Relaxed structures from a DFT study of gaseous Pt(OH)(dmap); name: (1-dimethylamino-2-propoxo)(hydroxo)platinum

They can include metastable forms and fragments. An ion may have rearranged or come apart. Learned potentials proposed many of the starting structures.

The neutral form of Pt(OH)(dmap) (5 C, 13 H, 1 N, 2 O and 1 Pt atoms, singlet), relaxed in ωB97X-D3(BJ):
22
pbc="F F F"
Pt -1.716 0.293 0.926
O -3.394 0.819 1.674
H -4.105 0.743 1.025
O -0.763 1.64 -0.093
C 0.231 1.125 -0.943
C 1.111 2.27 -1.424
C 0.995 0.092 -0.136
N -0.015 -0.824 0.467
C -0.383 -1.886 -0.494
C 0.525 -1.448 1.69
H -0.224 0.632 -1.829
H 1.887 1.912 -2.119
H 0.493 3.016 -1.945
H 1.596 2.765 -0.568
H 1.51 0.607 0.687
H 1.731 -0.489 -0.718
H -1.168 -2.515 -0.053
H 0.498 -2.508 -0.731
H -0.772 -1.433 -1.414
H 0.76 -0.665 2.422
H -0.234 -2.117 2.118
H 1.436 -2.028 1.458

The cation of Pt(OH)(dmap) (5 C, 13 H, 1 N, 2 O and 1 Pt atoms, charge +1, doublet), relaxed in ωB97X-D3(BJ):
22
pbc="F F F"
Pt -0.481 -1.231 1.41
O -0.833 -3.021 0.871
H -1.06 -3.643 1.579
O -0.201 0.551 1.915
C 0.003 1.469 0.831
C 0.892 2.614 1.283
C 0.6 0.669 -0.316
N -0.138 -0.642 -0.46
C 0.697 -1.629 -1.206
C -1.447 -0.467 -1.156
H -0.991 1.863 0.554
H 0.428 3.128 2.136
H 1.88 2.24 1.593
H 1.025 3.344 0.47
H 1.644 0.418 -0.081
H 0.566 1.193 -1.283
H 1.638 -1.789 -0.667
H 0.9 -1.212 -2.204
H 0.148 -2.573 -1.285
H -2.056 0.275 -0.627
H -1.967 -1.433 -1.175
H -1.248 -0.126 -2.183

The anion of Pt(OH)(dmap) (5 C, 13 H, 1 N, 2 O and 1 Pt atoms, charge -1, doublet), relaxed in ωB97X-D3(BJ):
22
pbc="F F F"
Pt -2.125 -0.12 0.07
O -2.998 0.473 1.816
H -3.631 -0.211 2.058
O -1.152 -0.63 -1.678
C 0.187 -0.833 -1.431
C 0.978 -0.884 -2.745
C 0.757 0.281 -0.529
N -0.009 0.382 0.719
C 0.378 -0.613 1.711
C -0.016 1.717 1.303
H 0.373 -1.806 -0.904
H 2.053 -1.085 -2.583
H 0.564 -1.678 -3.387
H 0.87 0.073 -3.284
H 0.634 1.232 -1.07
H 1.838 0.135 -0.312
H -0.338 -0.573 2.545
H 1.409 -0.426 2.088
H 0.332 -1.615 1.267
H -0.35 2.439 0.545
H -0.745 1.732 2.127
H 0.992 2.01 1.674

The neutral form of Pt(dmap) (5 C, 12 H, 1 N, 1 O and 1 Pt atoms, doublet), relaxed in ωB97X-D3(BJ):
20
pbc="F F F"
Pt 1.502 -1.719 0.798
O -0.193 -1.324 1.791
C -1.002 -0.517 0.984
C -2.034 0.196 1.855
C -0.155 0.512 0.221
N 0.916 -0.138 -0.582
C 0.371 -0.712 -1.822
C 1.98 0.823 -0.899
H -1.552 -1.132 0.237
H -1.528 0.848 2.585
H -2.728 0.803 1.25
H -2.617 -0.55 2.414
H 0.341 1.156 0.962
H -0.776 1.146 -0.441
H -0.059 0.082 -2.462
H -0.408 -1.445 -1.58
H 1.174 -1.223 -2.371
H 2.413 1.209 0.033
H 2.769 0.318 -1.475
H 1.585 1.667 -1.496

The cation of Pt(dmap) (5 C, 12 H, 1 N, 1 O and 1 Pt atoms, charge +1, singlet), relaxed in ωB97X-D3(BJ):
20
pbc="F F F"
Pt 1.455 -1.596 0.681
O -0.1 -1.241 1.692
C -1.037 -0.458 0.944
C -2.022 0.16 1.92
C -0.222 0.573 0.181
N 0.886 -0.143 -0.563
C 0.379 -0.734 -1.835
C 2.007 0.787 -0.855
H -1.579 -1.114 0.238
H -1.506 0.828 2.625
H -2.792 0.73 1.378
H -2.522 -0.634 2.492
H 0.258 1.256 0.894
H -0.811 1.155 -0.545
H 0.043 0.082 -2.493
H -0.458 -1.41 -1.625
H 1.187 -1.289 -2.327
H 2.39 1.209 0.082
H 2.805 0.241 -1.378
H 1.64 1.597 -1.506

The anion of Pt(dmap) (5 C, 12 H, 1 N, 1 O and 1 Pt atoms, charge -1, singlet), relaxed in ωB97X-D3(BJ):
20
pbc="F F F"
Pt -2.257 -0.792 2.886
O -0.912 0.067 1.788
C -1.233 0.224 0.432
C -2.245 1.357 0.225
C 0.061 0.517 -0.342
N 0.856 -0.666 -0.676
C 1.981 -0.306 -1.513
C 1.304 -1.411 0.494
H -1.662 -0.706 0.004
H -2.551 1.451 -0.834
H -1.813 2.317 0.559
H -3.13 1.149 0.845
H 0.652 1.245 0.26
H -0.192 1.007 -1.299
H 2.699 0.38 -1.002
H 2.536 -1.212 -1.81
H 1.63 0.197 -2.43
H 0.45 -1.662 1.135
H 1.81 -2.333 0.161
H 2.016 -0.823 1.116
